Calculated properties

RPBE gives Mn substituting for Ir at the coincidence interface of IrAl(110) with Ta-terminated WC-type TaN(0001) (one solute atom per 1.14 nm², with TaN strained -0.4% and -4.2% to fit a 9:16 surface-cell match at 5.9° rotation) (remark: the same calculation in r2SCAN missed its lab check; an idealized interface, with no sites tried inside the TaN; the conductor would break within itself first) a Rice-Wang embrittlement energy per solute atom, signed negative for embrittlers and positive for cohesion enhancers, solute ending up on the TaN fracture surface of 0.52 eV.

harmonic transition-state theory on r2SCAN+rVV10//rev-vdW-DF2 predicts that the reaction Ir(EtCp)(cod)* → Ir(cod)* + (EtCp)* on Ir(211) precovered with 7.7 NH per nm² (1.82 nm² cell, cod: 1,5-cyclooctadiene) (remark: the same calculation in rev-vdW-DF2 missed its lab check on clean surfaces' barriers; an adsorbed state may be short-lived; the saddle has no imaginary mode on a rigid slab; DFT didn't follow the whole path; may be too fast, as any rise to the separated fragments isn't counted) has a base-10 logarithm of the forward reaction rate constant in s⁻¹ at 200 °C of 0.9, a base-10 logarithm of the forward reaction rate constant in s⁻¹ at 300 °C of 3.0 and a base-10 logarithm of the forward reaction rate constant in s⁻¹ at 400 °C of 4.5.

ωB97M-V//r2SCAN+rVV10 gives the reaction O-TaCl4* + AlHMe2 → O-TaHCl3* + AlMe2Cl (ligand swap with a co-reactant; following O-H* + TaCl5 → O-TaCl4* + HCl; the grafted Ta is bonded to one O and one OH of the surface) on hydroxylated (101) surface of α-cristobalite SiO$_2$, 4.9 OH nm⁻², all single silanols (lateral cell area of 1.63 nm²) (remark: not checked against measurements; that state lies past the path's highest saddle) a ΔE$_{ads}$ before reaction (negative if bound) of -1.42 eV.

DD-PBE0 on HSE06 geometries predicts that Al on Si's site next to P on Si's site in HfSiO4 (I41/amd) (charge -1, spin 1/2, about C1 symmetry) (remark: this charge is never the stable one) has a N↑ − N↓ summed over all Al atoms of 0.00 electrons, a N↑ − N↓ summed over all Hf atoms of 0.04 electrons, a N↑ − N↓ summed over all O atoms of 0.47 electrons, a N↑ − N↓ summed over all P atoms of 0.48 electrons and a N↑ − N↓ summed over all Si atoms of 0.01 electrons.

PBEsol on HSE06 geometries predicts that $\mathrm{Sb_{Si}}$–$\mathrm{Se_{Si}}$ in Si (silicon) (charge 0, spin 1/2, about C3v symmetry, nucleus: Si with 4 Si at 2.35 to 2.36 Å, 3.86 Å from the atom with the most spin, mean of 3 alike) (remark: probably depends on the cell's size; the isotropic part lacks core polarization) has a ²⁹Si a$_{iso}$ of -11.1 MHz and a b(²⁹Si) (A∥ = a + 2b) of -0.60 MHz.

r2SCAN on HSE06 geometries gives a vanadium atom occupying a Ti lattice site in tetragonal strontium titanate (I4/mcm) (charge -1, spin 1, about C1 symmetry, nucleus: O with 1 Ti at 1.93 Å, 1 V at 1.96 Å and 4 Sr at 2.68 to 2.81 Å, 1.96 Å from the atom with the most spin) (remark: some of the distortion may be the host's own; in a test radical the isotropic part was over 25% off the all-electron value) a ¹⁷O Fermi contact term of 2.23 MHz and a ¹⁷O anisotropic hfi parameter (A∥ − a)/2 of -1.60 MHz.

rev-vdW-DF2 predicts that Si$_3$H$_8$ on Me-amd-precovered Ni/Si-terminated NiSi(111) (1.9 Me-amd/nm²) (1.54 nm² cell, Me-amd: N,N'-dimethylacetamidinate) (remark: the layer rearranges into a higher form than its reference, and a lower one may exist; an adsorbed state may be short-lived; it may split as it lands; the search may have missed a lower arrangement of the layer) has a q$_{Bader}$(ads) of -0.13 e, a Δφ on adsorption of -0.17 eV and a wavenumber of the stiffest harmonic adsorbate mode of 2176 cm⁻¹.

harmonic transition-state theory on rev-vdW-DF2 gives the bond-breaking step Al(CH3)Cl2* → AlCl2* + CH3* on η2-CuAl(001) (b < c < a) terminated in Al/Cu (remark: this method missed its lab check on barriers) a base-10 logarithm of the forward reaction rate constant in s⁻¹ at 200 °C of 5.8, a base-10 logarithm of the forward reaction rate constant in s⁻¹ at 300 °C of 7.0, a base-10 logarithm of the forward reaction rate constant in s⁻¹ at 400 °C of 7.8, a lg(k$_{rev}$/s⁻¹) at 300 °C, site-normalised, unit coverages of 9.4 and a log10 of the reactive sticking coefficient at 300 °C of 0.0.

DFT (r2SCAN) predicts that interstitial Co in amorphous GeO$_2$ (defect charge 0, ensemble average over cells) (remark: not checked against measurements; a learned potential made the glass; charge or spin leaves the guest in some cells) has an energy barrier to migrate 10 Å from the most stable site of 2.77 eV.

HISS predicts that an As dangling bond backed by one As atom, one Ga atom and one In atom near the Al$_2$O$_3$ interface with the As-terminated (001) face of In$_{0.5}$Ga$_{0.5}$As (1.4 Å into the In0.5Ga0.5As from interface 2, the lower As-terminated (001) face of In0.5Ga0.5As against Al2O3, total charge 0, reaction: As• + H2 → As-H + H) (remark: one path at one site in one model; the dangling bond's spin starts on another atom; not checked against measurements) has a reaction energy from isolated reactants to isolated products of 1.47 eV.

r2SCAN+rVV10//rev-vdW-DF2 gives the sublimation 1/3 Cu3(C5BrF6N2)3(s) → CuBrC5F6N2(g) (C5BrF6N2 has SMILES FC(F)(F)c1n[n-]c(C(F)(F)F)c1Br) (molecular solid, space group P21/c, 8 f.u. per primitive cell, ordered approximation to the disordered crystal) (remark: the same calculation in rev-vdW-DF2 missed its lab check on differences between like compounds) a static energy of sublimation ΔE$_{sub}$, phonons and molecular vibrations excluded of 334.3 kJ mol⁻¹ and a molar enthalpy of sublimation at T = 298 K, taken as the electronic sublimation energy minus 2RT of 329.3 kJ mol⁻¹.

optB88-vdW//rev-vdW-DF2 gives the reaction Cu(hfac)(cod)* → Cu(hfac)* + cod* on Al-terminated θ-CuAl2(001) precovered with 3.8 C2H5 per nm² (1.83 nm² cell, cod: 1,5-cyclooctadiene, hfac: hexafluoroacetylacetonate) (remark: the same calculation in rev-vdW-DF2 missed its lab check on clean surfaces' barriers; the surface itself rearranges; the layer rearranges into a higher form than its reference, and a lower one may exist; it binds differently on the clean surface; further bonds break past the saddle) a ΔΔE_TS (covered − clean, each vs. gas phase) of 0.36 eV.

LAK ΔSCF on r2SCAN geometries predicts that an O atom (of a hydroxyl; neighbours Ga at 1.92 Å (which has 5 O), In at 2.12 Å (5 O); H at 0.968 Å; 0.97 Å from the defect) at an O vacancy holding two H (charge +2; as one H on metal and a hydroxyl; the missing O was bonded to 3 Ga; nearest metals Ga at 1.9 Å, Ga at 1.9 Å, Ga at 3.1 Å, Ga at 3.8 Å and Ga at 3.9 Å) in In-Ga-O in the amorphous phase (In:Ga at. ratio 1:5) (remark: a learned potential made the glass; without the cell's charged background, about 0.2 eV higher per unit of positive charge) has an O 1s core-level binding energy shift relative to the O average in the defect-free film of 2.09 eV.

hybrid DFT (HSE06) predicts that $\mathrm{Ca_{Al}}$–$\mathrm{Zr_{Al}}$ in AlN (aluminum nitride) (charge +1, spin 1/2, about C1 symmetry, nucleus: Ca with 5 N at 2.16 to 2.76 Å, part of the defect, 2.19 Å from the atom with the most spin) (remark: the isotropic part lacks core polarization) has a smallest principal ⁴³Ca hyperfine interaction constant by absolute value of -9.21 MHz, a ⁴³Ca principal hyperfine constant A$_2$ (middle in magnitude) of -9.39 MHz and a ⁴³Ca principal hyperfine constant A$_3$ (largest in magnitude) of -36.0 MHz.

G0W0@ωB97X-D3(BJ)//ωB97X-D3(BJ) predicts that gaseous SF5 (name: sulfur pentafluoride) (remark: not checked against measurements) has an ionization energy of occupied level 1, counted from the highest, degenerate levels grouped of 11.7 eV, an ionization energy of occupied level 2, counted from the highest, degenerate levels grouped of 15.4 eV, an ionization energy of occupied level 3, counted from the highest, degenerate levels grouped of 16.3 eV, an ionization energy of occupied level 4, counted from the highest, degenerate levels grouped of 16.6 eV, an ionization energy of occupied level 5, counted from the highest, degenerate levels grouped of 17.4 eV and an ionization energy of occupied level 6, counted from the highest, degenerate levels grouped of 18.0 eV.

HSE06 + one-dimensional multiphonon theory predicts that $\mathrm{C_{As}}$–$\mathrm{v_{As}}$ in GaAs (gallium arsenide) (spin magnetic moments of 0 and 1 μB in charge states 0 and -1, respectively, metastable in charge state 0) (remark: one charge is never the lowest (negative U); such values missed their lab check badly, and real capture can be far faster) has an electron capture cross-section σ$_n$ at 300 K via direct multiphonon emission, defect charge q = 0 before capture of 1.1e-15 cm², an electron capture cross-section σ$_n$ at 150 K via direct multiphonon emission, defect charge q = 0 before capture of 6.9e-16 cm², an electron capture cross-section σ$_n$ at 450 K via direct multiphonon emission, defect charge q = 0 before capture of 1.1e-15 cm², a direct multiphonon electron capture coefficient at 300 K for the defect in charge state 0 of 5.1e-08 cm³/s and an apparent activation energy for thermally activated electron capture, from σ$_n$(T) near 300 K, capture at charge 0 of 0.00 eV.

RPBE on r2SCAN geometries gives Na on W's site in amorphous W39Si23N38 (mean over sites) (remark: not checked against measurements; a learned potential made the glass; some hops differ from the host atom's; only 2 sites gave a value; sites were chosen for an easy hop of the host's atom) a binding energy to a neighboring W vacancy (positive = attractive) of -0.18 eV and a vacancy-assisted diffusion activation energy measured from the W self-diffusion value (difference of migration barriers, less the binding to the vacancy) of -0.89 eV.

DFT (r2SCAN) gives a Ga atom (neighbours O at 1.95, 1.95, 1.97, 1.97 and 2.08 Å; H at 1.74 Å; nearest metal In at 2.78 Å; 1.74 Å from the defect) at an O vacancy holding one H (charge -1; as H on metal; the missing O was bonded to 2 In and 1 Ga; nearest metals Ga at 1.8 Å, In at 2.0 Å, In at 2.4 Å, In at 3.4 Å and In at 3.5 Å) in amorphous In-Ga oxide (In:Ga = 2:1) (remark: not checked against measurements; a learned potential made the glass; it may ionize in a larger cell; metals trap two of the electrons, and in HSE06 such forms are almost never as stable as charge +1; includes a lasting rearrangement of the glass; without the cell's charged background, about 0.2 eV higher per unit of positive charge; with the core hole its sign may differ) an initial-state ΔBE(Ga 1s) vs. the Ga mean in the defect-free film of -0.12 eV and a change in the atom's initial-state Ga 1s binding energy on introducing the defect of 0.59 eV.

r2SCAN + T-matrix and Boltzmann transport predicts that Pt on In's site in bixbyite In2O3 (Ia-3) (S6-symmetric In site, charge +2, 1 unpaired electron, no free-carrier scattering, 1e20 defects/cm³) (remark: this method missed its lab check on dopants that give free carriers; the defect's scattering is probably a little low; leaves out scattering by the defect's spin or reorientation; sensitive to a small gap between the defect's levels) has a lattice contribution to the thermal conductivity at 200 K of 20.1 W/m·K, a lattice contribution to the thermal conductivity at 400 K of 9.08 W/m·K and a lattice contribution to the thermal conductivity at 600 K of 6.11 W/m·K.

hybrid DFT (HSE06) predicts that interstitial Ar in Al2SbAs (P-4m2) (an ordered alloy) (remark: the carriers may be the host's own; a charge may not be stable; a lower state may be missing; a further charge may be stable; this method missed its lab check) has an upper limit of the stable charge-state range of 2 e and a q$_{min}$ (lowest stable charge state) of 0.00 e.

rev-vdW-DF2 gives SiBr$_3$I on the Si-terminated (110) surface of Mo$_5$Si$_3$ an adsorption zero-point energy difference, adsorbed minus free state of 0.01 eV, a q$_{Bader}$(ads) of -0.12 e, a change in work function due to adsorption of one adsorbate per 1.01 nm² of -0.44 eV and a wavenumber of the stiffest harmonic adsorbate mode of 448 cm⁻¹.

PBEsol on HSE06 geometries gives $\mathrm{Ca_{Al}}$–$\mathrm{Zr_{Al}}$ in corundum (alumina) (charge +1, spin 1/2, about C1 symmetry, nucleus: Zr with 6 O at 2.01 to 2.09 Å, part of the defect, 5.37 Å from the atom with the most spin) (remark: the isotropic part is numerically unsure by about 3 MHz; the isotropic part lacks core polarization) a ⁹¹Zr isotropic hyperfine coupling constant of 0.73 MHz.

DFT (r2SCAN) predicts that Cl at the interface of a Σ7 (0001) twist bicrystal of hcp Ru (replacing Ru, 0.75 solute atoms per nm²) has a minimum Cl-Ru distance of 2.40 Å, a net atomic charge of the Cl solute from Bader analysis of -0.53 e and an extra boundary-normal displacement of the grains compared with the clean boundary (positive = expansion) of 0.01 Å.

TASK gives interstitial O near the interface of amorphous La2O3 on amorphous SiO2 (2.0 Å into the amorphous SiO2 from interface 1, bonded to 1 La + 1 O + 1 Si at charge 0, bonded to 2 Si at charge -2) (remark: one site in one model; a metastable level in HSE06; the defect moves or rebonds away from this site; not converged with the cell's size; its depth differs with its charge; the same calculation in HSE06 missed its lab check) a (0/-1) charge transition level above the a-La$_2$O$_3$ VBM of 1.06 eV.